Simulation summary

Task: estimate the r2SCAN meta-GGA result for an In atom (bonded to 6 O; 3.94 Å from the defect) at an O vacancy holding one H (charge -1; as H on metal; the missing O was bonded to 4 In; nearest metals In at 2.0 Å, In at 2.2 Å, In at 2.3 Å, In at 2.4 Å and Zn at 3.3 Å) in a-InZnO (In:Zn = 5:1) (remark: not checked against measurements; a learned potential made the glass; it may ionize in a larger cell; metals trap two of the electrons, and in HSE06 such forms are almost never as stable as charge +1; without the cell's charged background, about 0.2 eV higher per unit of positive charge; with the core hole its sign may differ).
Answer: initial-state In 1s binding-energy shift (relative to its element's mean in the defect-free film) -0.41 eV and initial-state In 1s binding-energy shift (relative to the same atom without the defect) 0.09 eV

Q: What does r2SCAN meta-GGA give for an In atom (neighbours O at 2.08, 2.13, 2.22, 2.26, 2.27 and 2.58 Å; nearest metal In at 3.17 Å; 2.59 Å from the defect) at interstitial H (charge +1; as a hydroxyl; nearest metals Ga at 2.4 Å, Zn at 2.4 Å, Zn at 2.6 Å, In at 2.6 Å and In at 2.7 Å) in amorphous In-Ga-Zn-O (In:Ga:Zn = 3:2:1) (remark: not checked against measurements; a learned potential made the glass; without the cell's charged background, about 0.2 eV higher per unit of positive charge; with the core hole its sign may differ)?
A: The initial-state In 1s binding-energy shift (relative to its element's mean in the defect-free film) is 0.40 eV and the initial-state In 1s binding-energy shift (relative to the same atom without the defect) is 0.41 eV.

Task: estimate the r2SCAN meta-GGA result for an In atom (bonded to 5 O; 2.51 Å from the defect) at interstitial H (charge +1; as a hydroxyl; nearest metals In at 2.5 Å, Ga at 2.5 Å, Ga at 2.7 Å, Ga at 3.1 Å and Ga at 3.1 Å) in a-InGaO (In:Ga = 1:1) (remark: not checked against measurements; a learned potential made the glass; includes a lasting rearrangement of the glass; without the cell's charged background, about 0.2 eV higher per unit of positive charge; with the core hole its sign may differ).
Answer: initial-state In 1s binding-energy shift (relative to its element's mean in the defect-free film) -0.04 eV and initial-state In 1s binding-energy shift (relative to the same atom without the defect) -0.27 eV

Task: estimate the r2SCAN meta-GGA result for an In atom (bonded to 5 O; to 6 O without the defect; 2.68 Å from the defect) at an O vacancy (charge 0; the missing O was bonded to 3 In and 1 Ga; nearest metals Ga at 1.6 Å, In at 2.0 Å, In at 2.3 Å, In at 2.7 Å and Ga at 3.4 Å) in a-InGaO (In:Ga = 3:1) (remark: not checked against measurements; a learned potential made the glass; it may ionize in a larger cell; with the core hole its sign may differ).
Answer: initial-state In 1s binding-energy shift (relative to its element's mean in the defect-free film) 0.02 eV and initial-state In 1s binding-energy shift (relative to the same atom without the defect) 0.04 eV

Q: What does r2SCAN meta-GGA give for an In atom (bonded to 4 O and 1 H; to 5 O without the defect; 1.87 Å from the defect) at interstitial H (charge -1; as H on metal; nearest metals Ga at 1.6 Å, In at 1.9 Å, Ga at 2.9 Å, Ga at 3.3 Å and In at 3.6 Å) in a-InGaO (In:Ga = 1:2) (remark: not checked against measurements; a learned potential made the glass; usually not the lowest form at this charge; without the cell's charged background, about 0.2 eV higher per unit of positive charge; with the core hole its sign may differ)?
A: The initial-state In 1s binding-energy shift (relative to its element's mean in the defect-free film) is 0.17 eV and the initial-state In 1s binding-energy shift (relative to the same atom without the defect) is 0.38 eV.

Task: estimate the r2SCAN meta-GGA result for an In atom (bonded to 5 O; 3.16 Å from the defect) at interstitial H (charge -1; as H on metal; nearest metals In at 1.8 Å, In at 1.8 Å, In at 3.2 Å, In at 3.5 Å and In at 3.6 Å) in amorphous In-Zn oxide (In:Zn = 2:1) (remark: not checked against measurements; a learned potential made the glass; usually not the lowest form at this charge; includes a lasting rearrangement of the glass; without the cell's charged background, about 0.2 eV higher per unit of positive charge; with the core hole its sign may differ).
Answer: initial-state In 1s binding-energy shift (relative to its element's mean in the defect-free film) 0.22 eV and initial-state In 1s binding-energy shift (relative to the same atom without the defect) 0.04 eV

Q: What does r2SCAN meta-GGA give for an In atom (bonded to 5 O and 1 H; to 5 O without the defect; 1.93 Å from the defect) at an O vacancy holding one H (charge +1; as H on metal; the missing O was bonded to 1 In and 2 Ga; nearest metals Ga at 1.8 Å, In at 1.9 Å, Ga at 2.8 Å, Ga at 3.3 Å and Ga at 3.4 Å) in amorphous In-Ga-Zn oxide (In:Ga:Zn = 2:3:1) (remark: not checked against measurements; a learned potential made the glass; without the cell's charged background, about 0.2 eV higher per unit of positive charge; with the core hole its sign may differ)?
A: The initial-state In 1s binding-energy shift (relative to its element's mean in the defect-free film) is 0.41 eV and the initial-state In 1s binding-energy shift (relative to the same atom without the defect) is 0.49 eV.